DFT results

According to r2SCAN+rVV10, Pca21-phase HfO$_2$ doped with 3.12% Y and 3.12% Sc (cation-site basis) and containing 1.56% compensating O vacancies (O-site basis) (stress-free, Hf$_{30}$YScO$_{63}$ SQS supercell, one configuration) has an effective number of nearest neighbors of O of 3.4 and an average bond length of O of 2.130 Å. At the r2SCAN+rVV10 level, monoclinic Hf$_{0.5}$Zr$_{0.5}$O$_2$, space group P21/c, doped with manganese (9.38% of cation sites) and containing 4.69% compensating oxygen vacancies (stress-free, Zr$_{15}$Hf$_{14}$Mn$_3$O$_{61}$ SQS supercell, one configuration) shows an effective number of nearest neighbors of O of 3.4 and an average bond length of O of 2.128 Å. At the r2SCAN+rVV10 level, vacancy-compensated antipolar Pbca-ZrO$_2$ (12.5 cation% Al, 6.25 cation% Ti, 3.12% of O sites vacant) (stress-free, Zr$_{26}$Al$_4$Ti$_2$O$_{62}$ SQS supercell, one configuration) shows an effective number of nearest neighbors of O of 3.2 and an average bond length of O of 2.086 Å. At the r2SCAN+rVV10 level, 6.25 cat.% La + 6.25 cat.% Al co-doped tetragonal ZrO$_2$ (P42/nmc) with compensating O vacancies on 3.12% of O sites (stress-free, Zr$_{28}$La$_2$Al$_2$O$_{62}$ SQS supercell, one configuration) (remark: the tetragonal cell is distorted, and is tetragonal only on average) shows an effective number of nearest neighbors of O of 3.1 and an average bond length of O of 2.117 Å. At the r2SCAN+rVV10 level, polar orthorhombic ZrO$_2$ (space group Pca2_1) with 6.25% of the cations replaced by Lu and 6.25% by Nb (stress-free, Zr$_{28}$Lu$_2$Nb$_2$O$_{64}$ SQS supercell, one configuration) shows an effective number of nearest neighbors of O of 3.4 and an average bond length of O of 2.139 Å. At the r2SCAN+rVV10 level, monoclinic (P21/c) HfO$_2$ with Gd on 12.5% and Ce on 6.25% of cation sites and compensating vacancies on 3.12% of O sites (stress-free, Hf$_{26}$Gd$_4$Ce$_2$O$_{62}$ SQS supercell, one configuration) shows an effective number of nearest neighbors of O of 3.3 and an average bond length of O of 2.144 Å. According to r2SCAN+rVV10, P42/nmc tetragonal ZrO$_2$ containing 3.12% zinc and 3.12% tungsten on the metal sites (stress-free, Zr$_{30}$ZnWO$_{64}$ SQS supercell, one configuration) has an effective number of nearest neighbors of O of 3.1 and an average bond length of O of 2.125 Å. According to r2SCAN+rVV10, antipolar orthorhombic (Pbca) HfO2 with Gd on 6.25% of the cation sites, Ti on 3.12% of the cation sites and compensating vacancies on 1.56% of the O sites (stress-free, one quasi-random Hf29Gd2TiO63 cell) has an effective number of nearest neighbors of O of 3.4 and an average bond length of O of 2.126 Å. At the r2SCAN+rVV10 level, orthorhombic antipolar Hf$_{0.5}$Zr$_{0.5}$O$_2$ (space group No. 61, Pbca) containing calcium on 3.12% of its cation sites and charge-balancing oxygen vacancies on 1.56% of its O sites (lattice-matched to the polar phase's (111) plane under 0% biaxial strain, own minimum-energy orientation, cation disorder from a single Zr$_{16}$Hf$_{15}$CaO$_{63}$ SQS) shows an effective number of nearest neighbors of O of 3.4 and an average bond length of O of 2.141 Å. At the r2SCAN+rVV10 level, orthorhombic antipolar Hf$_{0.5}$Zr$_{0.5}$O$_2$ (space group No. 61, Pbca) containing yttrium on 6.25% of its cation sites and charge-balancing oxygen vacancies on 1.56% of its O sites (lattice-matched to the polar phase's (111) plane under -2% biaxial strain, own minimum-energy orientation, cation disorder from a single Hf$_{15}$Zr$_{15}$Y$_2$O$_{63}$ SQS) shows an effective number of nearest neighbors of O of 3.4 and an average bond length of O of 2.128 Å. At the r2SCAN+rVV10 level, t-phase Hf$_{0.5}$Zr$_{0.5}$O$_2$ (space group P42/nmc) with 3.12 cation% Ti (stress-free, Zr$_{16}$Hf$_{15}$TiO$_{64}$ SQS supercell, one configuration) shows an effective number of nearest neighbors of O of 3.2 and an average bond length of O of 2.134 Å. According to r2SCAN+rVV10, monoclinic Hf$_{0.5}$Zr$_{0.5}$O$_2$, space group P21/c, doped with strontium (6.25% of cation sites) and containing 3.12% compensating oxygen vacancies (lattice-matched to the polar phase's (001) plane under 0% biaxial strain, own minimum-energy orientation, cation disorder from a single Hf$_{15}$Zr$_{15}$Sr$_2$O$_{62}$ SQS) has an effective number of nearest neighbors of O of 3.3 and an average bond length of O of 2.131 Å.